According to DFT-r2SCAN, a neutral selenium vacancy (V_{Se}) (site 2 of 2) in Cd2SSe (P-1) (36-atom simulation cell) has an average outward movement of the atoms coordinating the defect site of 0.122 angstrom and a maximum host-atom displacement of 0.148 angstrom.
According to DFT-r2SCAN, a neutral copper vacancy (V_{Cu}) in CuAlSeTe (I212121) (32-atom simulation cell) has an average outward movement of the atoms coordinating the defect site of -0.093 angstrom and a maximum host-atom displacement of 0.146 angstrom.
At the DFT-r2SCAN level, a neutral cobalt-on-nickel antisite (Co_{Ni}) (site 1 of 4) in Co3Ni4Al7 (Pm) (28-atom simulation cell) (remark: doubtful: the cells may be in different spin or electronic states, so their differences needn't come from the stated change) shows an average outward movement of the atoms coordinating the defect site of -0.008 angstrom and a maximum host-atom displacement of 0.056 angstrom.
According to DFT-PBEsol, a neutral P vacancy (site 1 of 4) in InGa5P6 (Pmm2) (24-atom cell) has an average outward movement of the atoms coordinating the defect site of -0.166 angstrom and a maximum host-atom displacement of 0.334 angstrom.
At the DFT-r2SCAN level, a neutral silver vacancy (V_{Ag}) (site 2 of 4) in Ag9In2Bi (P4/mmm) (24-atom simulation cell) shows an average outward movement of the atoms coordinating the defect site of -0.029 angstrom and a maximum host-atom displacement of 0.084 angstrom.
At the DFT-r2SCAN level, a neutral tin vacancy (V_{Sn}) in K2CdSn (Cmcm) (32-atom simulation cell) shows an average outward movement of the atoms coordinating the defect site of -0.069 angstrom and a maximum host-atom displacement of 0.200 angstrom.
According to DFT-r2SCAN, a neutral cobalt vacancy (V_{Co}) (site 2 of 2) in WCo2Pt (I-4m2) (36-atom simulation cell) has an average outward movement of the atoms coordinating the defect site of -0.014 angstrom and a maximum host-atom displacement of 0.033 angstrom.
At the DFT-r2SCAN level, a neutral bismuth-on-copper antisite (Bi_{Cu}) in CuSnBi (F-43m) (24-atom simulation cell) shows an average outward movement of the atoms coordinating the defect site of 0.234 angstrom and a maximum host-atom displacement of 0.248 angstrom.
According to DFT-PBEsol, a neutral V vacancy (5-fold site) in VNbO4 (Cm) (36-atom cell) has an average outward movement of the atoms coordinating the defect site of 0.177 angstrom and a maximum host-atom displacement of 0.236 angstrom.
At the DFT-r2SCAN level, a neutral gold vacancy (V_{Au}) (next to 3 Au, 3 In and 6 Pd) in Pd4Au3In2 (C2/m) (36-atom simulation cell) shows an average outward movement of the atoms coordinating the defect site of -0.063 angstrom and a maximum host-atom displacement of 0.274 angstrom.
According to DFT-r2SCAN, a neutral nitrogen vacancy (V_{N}) (next to 2 Al, 2 In and 2 Sc) in Sc2InAlN4 (Cmmm) (48-atom simulation cell) has an average outward movement of the atoms coordinating the defect site of 0.071 angstrom and a maximum host-atom displacement of 0.246 angstrom.
According to DFT-r2SCAN, a neutral tantalum vacancy (V_{Ta}) (site 1 of 5) in Ta5C2N3 (Cm) (30-atom simulation cell) has an average outward movement of the atoms coordinating the defect site of 0.161 angstrom and a maximum host-atom displacement of 0.204 angstrom.
At the DFT-r2SCAN level, a neutral Sc vacancy in Sc4TiAs5 (I4/m) (40-atom cell) shows an average outward movement of the atoms coordinating the defect site of -0.018 angstrom and a maximum host-atom displacement of 0.076 angstrom.
According to DFT-r2SCAN, a neutral palladium-on-aluminum antisite (Pd_{Al}) in Ta2PdAl3 (P63/mmc) (36-atom simulation cell) has an average outward movement of the atoms coordinating the defect site of 0.005 angstrom and a maximum host-atom displacement of 0.085 angstrom.
At the DFT-r2SCAN level, a neutral phosphorus-on-indium antisite (P_{In}) (site 1 of 2) in In2Ga2Al3P7 (P1) (28-atom simulation cell) shows an average outward movement of the atoms coordinating the defect site of -0.083 angstrom and a maximum host-atom displacement of 0.302 angstrom.
At the DFT-r2SCAN level, a neutral Fe-on-Nb antisite in NbFe2Pd (P4/mmm) (32-atom cell) shows an average outward movement of the atoms coordinating the defect site of -0.035 angstrom and a maximum host-atom displacement of 0.040 angstrom.
According to DFT-r2SCAN, a neutral carbon vacancy (Vac_{C}) (next to 5 Ti and 1 V) in Ti5VC3N3 (Pm) (24-atom simulation cell) has an average outward movement of the atoms coordinating the defect site of 0.110 angstrom and a maximum host-atom displacement of 0.234 angstrom.
At the DFT-r2SCAN level, a neutral aluminum-on-lanthanum antisite (Al_{La}) in LaY2AlC (P4/mmm) (40-atom simulation cell) shows an average outward movement of the atoms coordinating the defect site of -0.377 angstrom and a maximum host-atom displacement of 0.377 angstrom.
At the DFT-r2SCAN level, a neutral Bi vacancy in Sc5Ni2Bi (I4/mcm) (32-atom cell) shows an average outward movement of the atoms coordinating the defect site of -0.034 angstrom and a maximum host-atom displacement of 0.164 angstrom.
According to DFT-r2SCAN, a neutral gallium-on-zirconium antisite (Ga_{Zr}) (site 1 of 2) in Zr4AuGaN2 (P-6m2) (32-atom simulation cell) has an average outward movement of the atoms coordinating the defect site of 0.159 angstrom and a maximum host-atom displacement of 0.276 angstrom.
At the DFT-r2SCAN level, a neutral zirconium-on-scandium antisite (Zr_{Sc}) in Sc2Hf2Zr (R-3m) (35-atom simulation cell) shows an average outward movement of the atoms coordinating the defect site of -0.030 angstrom and a maximum host-atom displacement of 0.036 angstrom.
At the DFT-r2SCAN level, a neutral lead vacancy (V_{Pb}) in antiperovskite La3PbC (40-atom simulation cell) shows an average outward movement of the atoms coordinating the defect site of 0.117 angstrom and a maximum host-atom displacement of 0.117 angstrom.
According to DFT-PBEsol, a neutral selenium vacancy (V_{Se}) (site 2 of 3) in Sn2Ge3S2Se3 (Cm) (30-atom simulation cell) has an average outward movement of the atoms coordinating the defect site of -0.224 angstrom and a maximum host-atom displacement of 1.337 angstrom.
According to DFT-r2SCAN, a neutral tellurium vacancy (V_{Te}) (site 4 of 4) in Cd3ZnTe4 (Pmc21) (32-atom simulation cell) has an average outward movement of the atoms coordinating the defect site of -0.223 angstrom and a maximum host-atom displacement of 1.527 angstrom.